Calculated properties

When Ba2Sn3O8 (C2/m) is calculated with DFT-PBEsol, the lowest optical phonon frequency at Γ (imaginary shown as negative) is 92.70 cm⁻¹, the ⟨ε_∞⟩ is 3.862 and the long-wavelength index of refraction (isotropic average) is 1.965. When AgCdInS3 (Cm, No. 8) is calculated with PET-OMat-S (machine-learned potential) (remark: without LO-TO splitting), the highest phonon wavenumber at q = 0 (without LO–TO splitting) is 315 cm⁻¹. As measured, CdO (Fm-3m) has a smallest direct gap of 2.3 eV (approximate). When CdO (R3m, No. 160) is calculated with hybrid DFT (HSE06), the calculated min. direct gap is 1.061 eV. We ran DFT-PBEsol on TiNbCu3Al3 (P4mm, No. 99) and found that its D(E) averaged from about 0.2 eV below to about 0.2 eV above E_F is 0.620 states/eV per atom, its VRH shear modulus G is 57.91 GPa, its modulus of elasticity (Hill average) is 151.6 GPa, its single-crystal elastic constant C11 is 195.8 GPa, its single-crystal elastic constant C12 is 93.16 GPa and its single-crystal elastic constant C13 is 110.5 GPa. When LaAuInGa2 (Imm2) is calculated with PBEsol+D3, the D(E) averaged from about 0.2 eV below to about 0.2 eV above E_F is 0.269 states/eV per atom. We ran PBEsol+DMFT on LaRu2SiGeN (I4mm) and found that its calculated bandgap is 0.00 eV. We ran hybrid DFT (HSE06) on CsCa2InCl6 (R3, No. 146) and found that its calculated bandgap is 4.92 eV. We ran mBEEF on Sr2LuAsO6 (Fm-3m, No. 225) and found that its hole effective mass (harmonic mean over directions) is 1.505 m0. When V8Rh (I4/mmm) (+2.4% uniaxial strain along [001]) is calculated with PET-OMat-S (machine-learned potential) (remark: without LO-TO splitting), the highest phonon wavenumber at q = 0 (without LO–TO splitting) is 311 cm⁻¹. When HfMo2CN2 (I4mm, No. 107) (cell parameters taken from HfNb2CN2) is calculated with DFT (r2SCAN), the ρλ along the c-axis is 225.4 10⁻¹⁶ Ω m². When BaSrAl2Ga2O8 (P-3, No. 147) is calculated with DFT-PBEsol, the total (electronic + ionic) dielectric constant is 21.3. When RuSn2 (I4/mcm, No. 140) is calculated with TM, the D(E) averaged from about 0.4 eV below to about 0.4 eV above E_F is 0.655 states/eV per atom. We ran OFR2 on Sc2ZnGa (Fm-3m, No. 225) and found that its D(E) averaged from about 0.2 eV below to about 0.2 eV above E_F is 0.639 states/eV per atom and its average electron speed at the Fermi level is 3.309 10⁵ m/s. When MnIrCoGe (F-43m, No. 216) (at 12 GPa) is calculated with PBEsol+SOC, the calculated bandgap is 0.00 eV. When HfTi2AlB (P4/mmm, No. 123) is calculated with DFT-PBEsol, the lowest optical phonon frequency at Γ (imaginary shown as negative) is 159.2 cm⁻¹. We ran AM05 on Mn4Pt4BiSb3 (P-43m, No. 215) (remark: doubtful: it includes the strain energy of another functional's geometry) and found that its formation energy is -0.23 eV atom⁻¹. When Cd4PbSTe4 (R3m, No. 160) is calculated with PET-OMAD-S (machine-learned potential), the lowest optical phonon frequency at Γ (imaginary shown as negative) is 10.12 cm⁻¹. When KRbLi2Cd2O4 (Cm, No. 8) is calculated with DFT-PBEsol, the bulk modulus B is 63 GPa. We ran DFT-PBEsol on Ta3Nb3MoW2Mn3 (Imm2, No. 44) and found that its mean atomic volume is 15.2 Å³/atom. When L12 TiAl3 (biaxial ε_∥ = -0.5%, (001) plane) is calculated with DFT (r2SCAN) (remark: without LO-TO splitting), the highest phonon wavenumber at q = 0 (without LO–TO splitting) is 366 cm⁻¹. We ran DFT (r2SCAN) on Cs3InP2 (Ibam, No. 72) and found that its average electron effective mass is 0.24 m0. When BaCa3Te4 (P4/mmm, No. 123) (at 2 GPa) is calculated with DFT-PBEsol, the mean atomic volume is 32.7 Å³/atom. We ran DFT (r2SCAN) on In2Al2PAs3 (R3m, No. 160) and found that its lowest optical phonon frequency at Γ (imaginary shown as negative) is 44.94 cm⁻¹. When Mg2Cu3In (Cmmm, No. 65) is calculated with BEEF-vdW, the calculated bandgap is 0.00 eV. When In4GeS3 (I4/mmm, No. 139) is calculated with N12, the formation energy is -0.19 eV atom⁻¹. We ran hybrid DFT (HSE06) on Mg2CaBN3 (P6_3/mmc, No. 194) and found that its calculated bandgap is 0.85 eV. We ran PBEsol+DMFT on VRuPtAu (Pmmm, No. 47) (biaxial ε_∥ = +1.5%, (100) plane) and found that its calculated bandgap is 0.00 eV. We ran optB88-vdW on Ba2LaZrO6 (C2/m, No. 12) and found that its calculated bandgap is 0.00 eV. We ran SevenNet-0 (machine-learned potential) on Ba2LiAuAs2 (P-6m2, No. 187) and found that its formation energy is -1.00 eV atom⁻¹. We ran DFT-PBEsol on CsRbNaIrCl6 (F-43m, No. 216) and found that its polycrystalline transverse sound velocity is 1.745 km/s and its θ_D from elastic constants is 195.1 K. We ran DFT-PBEsol on InY4Ga3 (P4/mmm, No. 123) and found that its mean atomic volume is 22.8 Å³/atom. When Sr2K2NiO2S2 (I4/mmm, No. 139) is calculated with r2SCAN+rVV10, the D(E) averaged from about 0.2 eV below to about 0.2 eV above E_F is 0.122 states/eV per atom, the spin polarisation in the vicinity of the Fermi level is -61.02 % and the largest local magnetic moment (spin contribution) is 1.598 Bohr magnetons.